First-principles data

1. monoclinic ordered InSe1.25S0.75 (Cm, No. 8), ordered Cm structure with 40% unlike-atom pairs: rVV10 formation enthalpy -0.40 eV atom⁻¹
2. trigonal ordered Sn2PbS0.5Te2.5 (P3m1, No. 156): HSE06 (remark: doubtful: it includes the strain energy of another functional's geometry) formation enthalpy -0.34 eV atom⁻¹
3. Al3B2Sb3As2 (R3m): PET-MAD-S 1.6 (machine-learned potential) formation enthalpy 0.06 eV atom⁻¹
4. tetragonal TaTi3P2 (I4mm, No. 107): HSE06 formation enthalpy -1.07 eV atom⁻¹
5. orthorhombic CuIrNiAl (Pmmm, No. 47): PET-OMat-S (machine-learned potential) formation enthalpy -0.39 eV atom⁻¹
6. wurtzite mercury selenide: RPA@r2SCAN formation enthalpy -0.20 eV atom⁻¹ [experimental value: HgSe (F-43m): formation enthalpy -10.4 kcal/mol (298 K)]
7. trigonal MgCd2F6 (P-31m, No. 162): r2SCAN formation enthalpy -2.86 eV atom⁻¹
8. hexagonal ZnWN2 (P63/mmc, No. 194): HSE06 formation enthalpy -0.31 eV atom⁻¹